Computed values

formula	system	theory	remark	result
freestanding ZrO2 membrane with (100) faces and 6 cation layers, derived from the polar oIII polymorph (Pca2_1)	Ps ∥ c, clean 1×2 surface supercell, 1 La_Zr and 1 F_O per 51 Å² cell, placed in the surface cation layer	r²SCAN+rVV10	not checked against measurements; the doped film is only metastable	site-averaged lanthanum effective coordination number 3.9; mean distance from La to its bonded neighbours 2.304 Å; average atoms-in-molecules (AIM) charge on lanthanum 2.19 e; average number of cation neighbors of F 2; mean distance from F to its bonded neighbours 2.290 Å; average atoms-in-molecules (AIM) charge on fluorine -0.80 e
free-standing (-111) slab of monoclinic (P21/c) HfO2 with 6 cation layers	2 × H2O on each surface, 2 La replacing Hf with 1 O vacancy per 44 Å², dopants in the midplane layers	r²SCAN+rVV10	not checked against measurements	site-averaged lanthanum effective coordination number 6.6; mean distance from La to its bonded neighbours 2.404 Å; average atoms-in-molecules (AIM) charge on lanthanum 2.13 e; shortest La–La distance 3.62 Å; minimum distance between La and the oxygen vacancy 1.61 Å; mean change in the vectors of bonds distant from the dopant sites 0.05 Å
free-standing (001) slab of monoclinic (P21/c) Hf0.5Zr0.5O2 with 6 cation layers	Hf and Zr in alternate planes, 2×1 cell, bare, doped with 2 La for Hf and 1 O vacancy per 53 Å² cell, dopants in the middle layers	r²SCAN+rVV10	not checked against measurements	site-averaged lanthanum effective coordination number 7.1; mean distance from La to its bonded neighbours 2.445 Å; average atoms-in-molecules (AIM) charge on lanthanum 2.16 e; shortest La–La distance 4.80 Å; minimum distance between La and the oxygen vacancy 2.21 Å; mean change in the vectors of bonds distant from the dopant sites 0.11 Å